DFT results

B3LYP-D4/C-PCM run on first intermediate in the aqueous cleavage of the Si-N bond of SiF3-NHSiH3 (a cluster model of silicon nitride) by F⁻ with NH4⁺, 3 further explicit waters, etchant at 1 mol/L, its parts already together, associative path; at this point: adduct finished: Si–N(leaving group) distance = 1.723 angstrom
B3LYP-D4/C-PCM run on fourth transition state in the aqueous cleavage of the Si-N bond of SiF3-N(SiH3)2 (a cluster model of silicon nitride) by water (helped by NH3), 3 further explicit waters, etchant at 1 mol/L, associative path; at this point: Si-N breaks and H transfer finished: Si–N(leaving group) distance = 2.049 angstrom, unsigned wavenumber of the imaginary mode = 759 cm-1